Simulation summary

With r2SCAN+rVV10, we obtain for a Ga_Nb center in 2H-NbS2 (space group No. 194) (1 in 8) (remark: doubtful: the cells may differ in a second way, such as a distortion that only some of them made, so their differences needn't come from the stated change) an average DOS within approximately ±0.4 eV of the Fermi level of 0.533 states/eV per atom. With r2SCAN, we obtain for Sc2Pt8As (space group No. 123) an average DOS within approximately ±0.4 eV of the Fermi level of 0.393 states/eV per atom. With PBEsol, we obtain for a V_Ti⁰ center (site 2 of 3) in HfNbTi3C5 (space group No. 107) (50-atom cell) an average DOS within approximately ±0.4 eV of the Fermi level of 0.260 states/eV per atom. Calculations on a Cl_Se center (site 6 of 7) in Ti2Pt2SSe7 (space group No. 156) (1 in 21) with HSE12 (remark: doubtful: a missing or small moment may come from starting with too little spin, or none) yield an average DOS within approximately ±0.4 eV of the Fermi level of 0.223 states/eV per atom. With LDA, we obtain for Pt substituting for Pd (next to 8 Mg, 1 Ni and 5 Pd) in Mg5Pd4Ni (space group P4/mmm) (1 in 16) an average DOS within approximately ±0.4 eV of the Fermi level of 0.348 states/eV per atom. Calculations on a Se_B center in alpha-MoB2 (12.5% Se) with r2SCAN yield an average DOS within approximately ±0.4 eV of the Fermi level of 0.271 states/eV per atom. Calculations on Mg4Zr8In19Pb (space group Cm) with r2SCAN+SOC yield an average DOS within approximately ±0.4 eV of the Fermi level of 0.428 states/eV per atom. Calculations on InBi (space group No. 129) with LDA yield an average DOS within approximately ±0.4 eV of the Fermi level of 0.351 states/eV per atom. Calculations on Ni3Cu3Al2 (space group No. 156) with revTPSS yield an average DOS within approximately ±0.4 eV of the Fermi level of 0.733 states/eV per atom, a spin polarization near the Fermi level of -38.42 % and a maximum spin magnetic moment on a single atom of 0.687 μB. Calculations on Mo substituting for W in ScWCr4 (space group F-43m) (25% Mo) with r2SCAN yield an average DOS within approximately ±0.4 eV of the Fermi level of 0.649 states/eV per atom. With HISS, we obtain for Hg substituting for Ga (9-fold site) in LaPt6Ga4 (space group P-6m2) (1 in 12) an average DOS within approximately ±0.4 eV of the Fermi level of 0.331 states/eV per atom. Calculations on a neutral Ti-on-Ta antisite in TiTaCo2Al4 (space group P4mm) (32-atom cell) with r2SCAN+rVV10 yield an average DOS within approximately ±0.4 eV of the Fermi level of 0.624 states/eV per atom. With PBEsol, we obtain for TaW7 (space group No. 166) an average DOS within approximately ±0.4 eV of the Fermi level of 0.381 states/eV per atom. With r2SCAN+SOC, we obtain for SrTi4O8 (space group No. 166) an average DOS within approximately ±0.4 eV of the Fermi level of 0.586 states/eV per atom. Calculations on an Ir_Pt center (site 1 of 5) in WPt14Pd (space group No. 123) (1 in 28) with PBEsol yield an average DOS within approximately ±0.4 eV of the Fermi level of 1.174 states/eV per atom. With LDA, we obtain for a Pb_Sn center in Sc6AlSn (space group No. 123) (1 in 4) an average DOS within approximately ±0.4 eV of the Fermi level of 1.458 states/eV per atom. With r2SCAN, we obtain for NbVC (space group No. 156) an average DOS within approximately ±0.4 eV of the Fermi level of 0.526 states/eV per atom. With GFN1-xTB (tight binding), we obtain for a Sn_Si center (site 4 of 5) in Ge2Si5C (space group No. 8) (1 in 30) an average DOS within approximately ±0.4 eV of the Fermi level of 0.234 states/eV per atom. With r2SCAN, we obtain for a P_C⁰ center in Ta4InC2P (space group No. 187) (32-atom cell) an average DOS within approximately ±0.4 eV of the Fermi level of 0.367 states/eV per atom. With r2SCAN+SOC, we obtain for MgPd7Sb2As2 (space group C2/m) an average DOS within approximately ±0.4 eV of the Fermi level of 0.421 states/eV per atom. Calculations on a Mo_i⁰ center in MoSiC2 (space group No. 160) (32-atom cell) with PBEsol yield an average DOS within approximately ±0.4 eV of the Fermi level of 0.340 states/eV per atom. With HSE06, we obtain for an O_i⁰ center in IrRh8 (space group No. 139) (27-atom cell) an average DOS within approximately ±0.4 eV of the Fermi level of 0.879 states/eV per atom. Calculations on Sc3FeIn3Ge2 (space group No. 157) with r2SCAN+rVV10 yield an average DOS within approximately ±0.4 eV of the Fermi level of 0.387 states/eV per atom. With r2SCAN, we obtain for a V_Ba⁰ center (site 2 of 2) in Ba2LaYSe4 (space group No. 10) (32-atom cell) an average DOS within approximately ±0.4 eV of the Fermi level of 0.372 states/eV per atom.